Computed values

formula	space group	functional	remark	formation energy [eV per atom]	measured
tetragonal MgCd₂ZnS₄	P-42m, #111	PET-OMat-S+D3(BJ) (machine-learned potential)	-	-0.9	-
Mg3Y3PtSi2	P-62m	PET-OMat-S (machine-learned potential)	-	-0.8	-
tetragonal Zr₂Ti₂BiSb	I4mm, #107	r2SCAN+SOC	-	-0.5	-
monoclinic Ba₂Ca₂IBr₇	Cm, #8	HSE06+D3(BJ)	-	-2.5	-
h-magnesium oxide	-	RPA@r2SCAN	-	-3.0	MgO (NaCl type, Fm-3m): formation enthalpy -601.7 kJ/mol, or -3.118 eV/atom (298 K)
tetragonal K₂GaH₅	P4/mmm, #123	RPA@r2SCAN	-	-0.1	-
monoclinic SrCa₅S₆	C2/m, #12	rSCAN	doubtful: it includes the strain energy of another functional's geometry	-2.4	-
orthorhombic SrAl₂Se₄	Cccm, #66	r2SCAN+D3(BJ)-ATM	-	-1.5	-
Li2In2Se3Te	C2	r2SCAN+D3(BJ)-ATM	-	-1.0	-
rhombohedral Hf₂NiGa₃	R-3m, #166	LAK	-	-0.5	-
tetragonal Al₂ScSn	P4/mmm, #123	DFT (LDA)	-	-0.4	-
tetragonal TiTaAu	P4/nmm, #129	rev-vdW-DF2	-	-0.3	-
tetragonal YIrRh₂C	P4/mmm, #123	PET-OMat-S (machine-learned potential)	-	-0.5	-
NbRuIrMo	Pmmm	mBEEF	-	-0.3	-
Sn2GeSi	P-4m2	revTPSS	-	0.1	-
triclinic Cu₂ZnGeTe₃Se	P1, #1	DFT-HSE06	-	-0.3	-